DFT results

Au₂Pd₉Pt in P4/mmm, tetragonal, neutral Pd vacancy (V_Pd) (site 1 of 4), 24 atoms per supercell by r2SCAN meta-GGA -> density of states within about 0.4 eV of the Fermi energy 1.344 states/eV per atom
Zn₅HgS₄Se₂ in P3m1, trigonal by r2SCAN meta-GGA -> calculated maximum gap around the Fermi energy 1.229 eV, calculated energy of the lowest unoccupied state relative to the highest occupied state 1.229 eV
(100) BiRaO₂I surface in Cmcm, orthorhombic, d_slab = 6.2 Å by r2SCAN meta-GGA -> ionisation energy 6.41 eV
Pd6CuBi in P4/mmm, neutral Pd vacancy (next to 4 Cu and 8 Pd), 32-atom cell by HSE06 hybrid DFT -> density of states within about 0.4 eV of the Fermi energy 0.572 states/eV per atom
AlSr₂GeAs in P2₁/m, monoclinic by DFT (PBEsol) -> formation energy from the elements -0.69 eV atom⁻¹
MoV in Pm3̄m, cubic by r2SCAN meta-GGA -> volume 14.3 Å^3/atom
Ni3In in P63/mmc by HSE06 hybrid DFT -> density of states within about 0.4 eV of the Fermi energy 0.376 states/eV per atom, highest spin magnetic moment among all atomic sites 0.701 Bohr magnetons
CoFeTi₂Sb₂ in R3m, rhombohedral by DFT (PBEsol) -> density of states within about 0.4 eV of the Fermi energy 0.976 states/eV per atom, spin polarization ratio near the Fermi energy -27.55 %, highest spin magnetic moment among all atomic sites 0.751 Bohr magnetons